* CaAuCuGe2 (I-4m2, no. 119): DFT-r2SCAN lattice parameter a 4.256 angstrom, lattice parameter c 10.41 angstrom, density 7.851 g/cm3, mean NN distance 2.644 angstrom
* CsMgSbBr6 (P312, no. 149), at a pressure of 6 GPa: BEEF-vdW lowest zone-center optical phonon frequency (negative if imaginary) -44.62 1/cm
* Ti2Se3 (R-3c, no. 167), (0001) in-plane biaxial strain of +0.5%: GFN1-xTB (tight binding) lowest zone-center optical phonon frequency (negative if imaginary) 93.77 1/cm
* GaSb: DFT-HSE06 volume per atom 28.9 Å^3/atom